(100) KAcRh4As4 surface [C2/m]; r²SCAN+rVV10; work function 1.68 eV
(010) IrPtSi3 surface [Pnma]; r2SCAN; work function 4.83 eV
RhF3 (rhodium trifluoride) [R-3c]; r²SCAN+rVV10; calculated band gap 1.43 eV
TiW4As4 [I4/m]; r2SCAN; volume 16.9 Å³ per atom
C14 SrMg2 [P63/mmc]; r2SCAN; energy of formation -0.11 eV per atom [experiment: formation enthalpy -21.3 kJ/mol, or -0.0737 eV/atom (Laves phase)]
spinel zinc gallate [Fd-3m]; r2SCAN; density 6.18 g/cm³; energy above competing phases -54 meV/atom; cohesive energy 4.66 eV/atom [experiment: density 6.15 g/cm³]
SrLa2Cu2O6 [I4/mmm]; r2SCAN; largest atomic moment 0.49 μB; magnetisation 0.00 T; lead of parallel spins over the best other order -72 meV per magnetic atom
ThUSi [P21/m]; r2SCAN; density 11.22 g/cm³; cohesive energy 5.79 eV/atom; states at Fermi level 0.952 per eV per atom
ThAuAs [P4/nmm]; r²SCAN+rVV10; net moment 0.00 μB per atom
HfMoO2(PO4)2 [P4/n]; r2SCAN; density 4.91 g/cm³; cohesive energy 5.96 eV/atom
ThNF (thorium nitride fluoride) [R-3m]; r2SCAN; energy of formation -3.13 eV per atom
crystal of ZnTe grown at anion share 0.3 and a temperature of 1000 °C, with phosphorus doping of 10^19 per cm³; VASP (PBEsol with hybrid band edges); log10 of the holes per cm³ 18.99; acceptor level 0.0447 eV; supersaturation -0.160 eV